formula & symmetry & theory & result \\
\hline
C$_{26}$H$_{29}$NO$_{6}$ & P1, No. 1 & r²SCAN+rVV10 shifted to the HSE06 gap & long-wavelength index of refraction 1.72; ε$_{inf}$ 2.95; real refractive index (589 nm) 1.75; long-wavelength birefringence 0.110; birefringence at 589 nm 0.126; Abbe number (ν$_{d}$) 32 \\
C4H20I8N2O4Sb2 & P21/c & r²SCAN+rVV10 shifted to the HSE06 gap & long-wavelength index of refraction 2.27; ε$_{inf}$ 5.16; real refractive index (589 nm) 2.54; long-wavelength birefringence 0.040; birefringence at 589 nm 0.052; absorption threshold for vertical transitions at α = 1 μm⁻¹ 2.64 eV \\
Sn$_{2}$Si$_{2}$O$_{7}$ & P$\bar{1}$, No. 2 & r²SCAN shifted to the HSE06 gap & long-wavelength index of refraction 1.89; ε$_{inf}$ 3.56; real refractive index (589 nm) 1.93; long-wavelength birefringence 0.033; birefringence at 589 nm 0.036; Abbe number (ν$_{d}$) 28 \\
V$_{3}$SeI$_{3}$Br$_{4}$ & P1, No. 1 & r²SCAN+U+rVV10 shifted to the HSE06 gap & long-wavelength index of refraction 2.51; ε$_{inf}$ 6.29; real refractive index (589 nm) 2.44; long-wavelength birefringence 0.373; birefringence at 589 nm 0.275; absorption threshold for vertical transitions at α = 1 μm⁻¹ 1.58 eV \\
KCe$_{2}$Cl$_{4}$F$_{3}$ & Cmmm, No. 65 & r²SCAN+U shifted to the HSE06 gap & long-wavelength index of refraction 1.56; ε$_{inf}$ 2.45; real refractive index (589 nm) 1.58; long-wavelength birefringence 0.098; birefringence at 589 nm 0.104; Abbe number (ν$_{d}$) 63 \\
CaMn3(P2O7)2 & P21/c & r²SCAN+U shifted to the HSE06 gap & long-wavelength index of refraction 1.67; ε$_{inf}$ 2.80; real refractive index (589 nm) 1.69; long-wavelength birefringence 0.009; birefringence at 589 nm 0.010; Abbe number (ν$_{d}$) 68 \\
cerium thorium oxide CeTh$_{4}$O$_{10}$ & R$\bar{3}$m, No. 166 & r²SCAN shifted to the HSE06 gap & long-wavelength index of refraction 2.11; ε$_{inf}$ 4.46; real refractive index (589 nm) 2.17; long-wavelength birefringence 0.002; birefringence at 589 nm 0.006; Abbe number (ν$_{d}$) 25 \\
rubidium magnesium cadmium fluoride Rb$_{3}$Mg$_{2}$CdF$_{9}$ & P$\bar{3}$m1, No. 164 & r²SCAN shifted to the HSE06 gap & long-wavelength index of refraction 1.47; ε$_{inf}$ 2.16; real refractive index (589 nm) 1.48; long-wavelength birefringence 0.001; birefringence at 589 nm 0.001; Abbe number (ν$_{d}$) 100 \\
lithium cerium yttrium sulfide Li$_{3}$CeY$_{2}$S$_{6}$ & C2/m, No. 12 & r²SCAN shifted to the HSE06 gap & long-wavelength index of refraction 2.15; ε$_{inf}$ 4.60; real refractive index (589 nm) 2.21; long-wavelength birefringence 0.081; birefringence at 589 nm 0.094; absorption threshold for vertical transitions at α = 1 μm⁻¹ 2.94 eV \\
sodium barium lanthanum fluoride NaBa$_{2}$LaF$_{8}$ & I$\bar{4}$m2, No. 119 & r²SCAN shifted to the HSE06 gap & long-wavelength index of refraction 1.49; ε$_{inf}$ 2.22; real refractive index (589 nm) 1.50; long-wavelength birefringence 0.002; birefringence at 589 nm 0.003; Abbe number (ν$_{d}$) 89 \\
cesium arsenide Cs$_{2}$As$_{3}$ & Fmmm, No. 69 & r²SCAN+rVV10 shifted to the HSE06 gap & long-wavelength index of refraction 2.67; ε$_{inf}$ 7.11; long-wavelength birefringence 0.792; birefringence at 589 nm 0.960; absorption threshold for vertical transitions at α = 1 μm⁻¹ 1.32 eV; theoretical optical absorption onset relative to E$_{g}$ 0.41 eV \\
LaAsOSe$_{2}$ & P4/nmm, No. 129 & r²SCAN+rVV10 shifted to the HSE06 gap & long-wavelength index of refraction 6.59; ε$_{inf}$ 43.5; long-wavelength birefringence 4.644; birefringence at 589 nm 1.914; absorption threshold for vertical transitions at α = 1 μm⁻¹ 0.52 eV; theoretical optical absorption onset relative to E$_{g}$ 0.01 eV \\